Simulation summary

interstitial H in amorphous In-W-Zn oxide (In:W:Zn = 3:1:2) | DD-PBE0 (remark: a learned potential made the glass; not checked against measurements; single trapped electrons weren't searched, and may be lower in hybrids) | σ[ε(+1/-1)], site-to-site 0.24 eV | SD of the (+1/-1) CTL over sites, with any downhill hop taken in both charge states 0.25 eV | standard deviation σ of the site-resolved (+1/-1) charge-state transition levels (hydride centers only at charge -1) 0.23 eV
hydrogen interstitial defect in amorphous Al-Sn-Zn oxide of metal composition Al:Sn:Zn = 1:2:4 | r2SCAN (remark: a learned potential made the glass; not checked against measurements; the RPA puts such levels lower in energy) | standard deviation σ of the site-resolved (+1/-1) charge-state transition levels (hydride centers only at charge -1) 0.25 eV
hydrogen-occupied oxygen vacancy (one H) in a-In-Ga-Sn-O, metal atomic ratio In:Ga:Sn = 4:1:1 | HSE06 (remark: a learned potential made the glass; not checked against measurements; the RPA puts such levels lower in energy; some of its traps are shallow in r2SCAN, and may ionise in a larger cell; leaves out sites that trap nothing; at some sites another trap is over 1 eV lower) | σ[ε(+1/-1)], site-to-site 0.28 eV | SD of the (+1/-1) CTL over sites, with any downhill hop taken in both charge states 0.41 eV
F-for-O substitution in amorphous Ga-Zn oxide with 2 Ga to every 1 Zn | DD-PBE0 (remark: a learned potential made the glass; not checked against measurements) | σ[ε(+1/-1)], site-to-site 0.27 eV
interstitial O in amorphous In-Ga-Zn oxide (In:Ga:Zn = 4:1:1) | HSE06 (relaxed in HSE06) (remark: a learned potential made the glass; not checked against measurements, and a related check on crystals missed) | σ[ε(0/-2)], site-to-site 0.20 eV | σ[ε(0/-1)], site-to-site 0.30 eV | σ[ε(-1/-2)], site-to-site 0.20 eV | site-to-site spread (1σ) in the (0/-2) defect level position above E_v 0.19 eV | site-to-site spread (1σ) in the (0/-1) defect level position above E_v 0.30 eV | site-to-site spread (1σ) in the (-1/-2) defect level position above E_v 0.20 eV
oxygen vacancy in amorphous In–Nb–O (In:Nb = 5:1) | DD-PBE0 (remark: a learned potential made the glass; not checked against measurements; single trapped electrons weren't searched, and may be lower in hybrids; some of its traps are shallow in r2SCAN, and may ionise in a larger cell; at some sites another trap is over 1 eV lower) | σ[ε(+2/0)], site-to-site 0.44 eV | SD of the (+2/0) CTL over sites, with any downhill hop taken in both charge states 0.51 eV
interstitial H in amorphous In-Ga-Sn oxide (In:Ga:Sn = 1:1:1) | DD-PBE0 (remark: a learned potential made the glass; not checked against measurements) | standard deviation σ of the site-resolved (+1/-1) charge-state transition levels (hydride centers only at charge -1) 0.18 eV
interstitial H in amorphous In-Sn-Zn oxide (In:Sn:Zn = 3:1:2) | HISS (remark: a learned potential made the glass; not checked against measurements; some of its traps are shallow in r2SCAN, and may ionise in a larger cell) | σ[ε(+1/-1)], site-to-site 0.17 eV | SD of the (+1/-1) CTL over sites, with any downhill hop taken in both charge states 0.15 eV
oxygen vacancy in amorphous In–Ta–O (In:Ta = 5:1) | HSE06 (relaxed in HSE06) (remark: a learned potential made the glass; not checked against measurements; the RPA puts such levels lower in energy; single trapped electrons weren't searched, and may be lower in hybrids; some of its traps are shallow in r2SCAN, and may ionise in a larger cell; at some sites another trap is over 1 eV lower) | σ[ε(+2/0)], site-to-site 0.61 eV | SD of the (+2/0) CTL over sites, with any downhill hop taken in both charge states 0.61 eV
an O vacancy holding one H in amorphous In-Ga-Zn oxide (In:Ga:Zn = 1:1:4) | HSE06 (remark: a learned potential made the glass; not checked against measurements; the RPA puts such levels lower in energy; some of its traps are shallow in r2SCAN, and may ionise in a larger cell; at some sites another trap is over 1 eV lower) | SD of the (+1/-1) CTL over sites, with any downhill hop taken in both charge states 0.21 eV
Cl on O's site in amorphous InGaZnO4 | HSE06 (remark: a learned potential made the glass; not checked against measurements; some of its traps are shallow in r2SCAN, and may ionise in a larger cell) | σ[ε(+1/-1)], site-to-site 0.47 eV
oxygen vacancy in amorphous In–Sb–O (In:Sb = 5:1) | HSE06 (relaxed in HSE06) (remark: a learned potential made the glass; not checked against measurements; the RPA puts such levels lower in energy; some of its traps are shallow in r2SCAN, and may ionise in a larger cell; leaves out sites that trap nothing; at some sites another trap is over 1 eV lower) | σ[ε(+2/0)], site-to-site 0.31 eV | SD of the (+2/0) CTL over sites, with any downhill hop taken in both charge states 0.31 eV | σ[ε(+2/0)] over sites, both charges kept on one site 0.22 eV